1. copper (#225), cadmium substitutional (Cd_Cu): r²SCAN Cd Bader charge 0.19 e, local magnetic moment on Cd 0 μ_B, nearest Cd–Cu separation 2.61 Å
2. aluminium nitride, germanium-for-aluminum substitution next to a gallium-for-aluminum substitution (Ge_Al–Ga_Al), charge 0, spin 1/2, about Cs symmetry, nucleus: N with 3 Al at 1.86 to 1.90 Å and 1 Ge at 1.97 Å, 1.97 Å from the atom with the most spin, mean of 2 alike: DD-PBE0 on HSE06 geometries (remark: this charge is never the stable one) isotropic part of the nitrogen-14 hyperfine tensor 79.2 MHz, ¹⁴N anisotropic hyperfine constant b (A∥ = a + 2b) 6.32 MHz, ¹⁴N nuclear quadrupole coupling constant 1.44 MHz, local spin population from Voronoi analysis 0.146 electrons
3. monolayer of WSe2, one impact of a neutral 25 eV H atom, incident along the normal, on a line that passes 0.51 Å from Se at the top and 1.48 Å from W 1.7 Å below the top, slab at 0 K, at the moment of the greatest force on the projectile: r2SCAN+rVV10 on r2SCAN geometries (remark: not checked against measurements; the pseudopotentials make the closest collision's repulsion too low; one trajectory, not a mean) potential energy with respect to the substrate at rest and the projectile at infinite separation 23.40 eV
4. Si2H6* + Cl* → SiH3SiH2* + HCl* step on Si-terminated Mo3Si(110) bearing a Cl precoverage of 8.9 atoms per nm², 1.35 nm² cell: r2SCAN+rVV10//rev-vdW-DF2 (remark: the same calculation in rev-vdW-DF2 missed its lab check on clean surfaces' barriers; the layer rearranges into a higher form than its reference, and a lower one may exist; the barrier may be too high, as the path starts above the reactants' lowest state; the surface itself rearranges) activation energy of the reverse reaction from the separately adsorbed products 1.36 eV
5. the reaction SiH2Cl2* → SiHCl2* + H* on Si-terminated TaSi2(10-12) precovered with 7.9 CH3 per nm², 1.53 nm² cell: RPBE//rev-vdW-DF2 (remark: not checked against measurements; the surface itself rearranges; an adsorbed state may be short-lived; it may split as it lands; the layer rearranges into a higher form than its reference, and a lower one may exist; the layer has a lower arrangement that the search missed) ΔE of reaction with adsorbates at infinite separation 0.54 eV
6. gaseous MnCp(CO)(N2)⁺, sextet, cation of: carbonyl(cyclopentadienyl)(dinitrogen)manganese: r2SCAN-D4//ωB97X-D3(BJ) (remark: a ground state's spin is unsure) electronic energy of the quartet relative to the sextet -0.27 eV
7. hydroxylated (0001) surface of α-Al2O3 at a bridging OH coverage of 15.3 nm⁻², band of the antisymmetric Al-O stretch of O bonded to three Al (one mode per cell) at the reacting site after the step O-SiMe3* + Al2Me6 → O-Al2Me5* + SiMe4 (earlier: SiMe3(NMe2) binds at O-H and loses NMe2 as HNMe2), 1.4 nm² cell: rev-vdW-DF2 (remark: such values missed their lab check in r2SCAN+rVV10; the product may have lower forms) harmonic frequency 760 1/cm
8. reaction SiH2Cl2* → SiH2Cl* + Cl* on Si-terminated MnP-type RhSi(011) (axes b < a < c) precovered with 8.8 Cl per nm², 1.58 nm² cell: RPBE//rev-vdW-DF2 (remark: the layer rearranges into a higher form than its reference, and a lower one may exist; an adsorbed state may be short-lived) activation energy of the reverse reaction from the separately adsorbed products 1.15 eV